{"compound": "MgNiSn4 intermetallic", "space_group": "I4/mcm, #140", "method": "r²SCAN", "reflectance trough wavelength [nm]": 700, "reflectance at the local minimum of the reflection spectrum [%]": 65}
{"compound": "Sr2Pt3Al9 intermetallic", "space_group": "C2/c, #15", "method": "r²SCAN", "D(E_F) [per eV per atom]": 0.17}
{"compound": "potassium bismuth manganese chloride (KBiMn2Cl8)", "space_group": "P-1, #2", "method": "r2SCAN+U+rVV10 shifted to the HSE06 gap", "real part of the refractive index at 589 nm with the electric field 43° off the b axis": 1.92, "index of refraction at 589 nm for light polarized 33° from the c-axis": 1.95, "real part of the refractive index at 589 nm with the electric field 48° off the b axis": 1.97}
{"compound": "calcium palladium germanide (Ca3Pd4Ge2)", "space_group": "C2/m, #12", "method": "r²SCAN", "spectral reflectance R(λ) at 450 nm [%]": 39, "spectral reflectance R(λ) at 550 nm [%]": 53, "spectral reflectance R(λ) at 633 nm [%]": 63, "spectral reflectance R(λ) at 650 nm [%]": 64}
{"compound": "Na2AuSbCl6", "space_group": "P1, #1", "method": "r2SCAN+rVV10", "V_zz(Sb) [×10²¹ V/m²]": 6.02, "EFG asymmetry parameter η at the Sb site": 0.91, "Sb quadrupolar coupling constant C_Q (absolute value) [MHz]": 79.1, "highest ν_NQR(Sb) [MHz]": 21.2}
{"compound": "K4CaF6", "space_group": "R-3c", "method": "r2SCAN+SOC", "valence-band spin splitting [meV]": 0.00, "k-linear spin-splitting coefficient of the valence band [eV Å]": 0.00, "conduction band spin-splitting energy [meV]": 0.00, "spin-splitting coefficient α_CB [eV Å]": 0.00}
{"compound": "Ca2YGa8 intermetallic", "space_group": "Immm, #71", "method": "r²SCAN", "minimum Ga–Ga interatomic distance [Å]": 2.40, "d_NN(Y–Ga) [Å]": 3.19, "d_NN(Ca–Ga) [Å]": 3.23}
{"compound": "MgNiZn intermetallic", "space_group": "I4mm, #107", "method": "r²SCAN", "L*": 73, "a* coordinate in CIELAB color space": 6, "CIE b*": -9, "C*_ab": 11}
{"compound": "MgNbOsAl", "space_group": "F-43m", "method": "r²SCAN", "Bader partial charge averaged over Mg sites [e]": 1.57, "Bader partial charge averaged over Nb sites [e]": 0.76, "Bader partial charge averaged over Os sites [e]": -3.70, "Bader partial charge averaged over Al sites [e]": 1.37}
{"compound": "scandium osmium aluminum silicide (Sc3OsAl3Si2)", "space_group": "P-62m, #189", "method": "r²SCAN", "spectral reflectance R(λ) at 450 nm [%]": 56, "spectral reflectance R(λ) at 550 nm [%]": 46, "spectral reflectance R(λ) at 633 nm [%]": 50, "spectral reflectance R(λ) at 650 nm [%]": 50}
{"compound": "VCrMn", "space_group": "I4mm", "method": "r²SCAN", "d_NN(V–Cr) [Å]": 2.56, "d_NN(V–Mn) [Å]": 2.59}
{"compound": "InBr2F", "space_group": "Immm", "method": "r2SCAN+rVV10", "m_e*[100] [mₑ]": 0.23, "conduction-band effective mass along c [mₑ]": 0.37, "electron effective mass along the b axis [mₑ]": 0.50}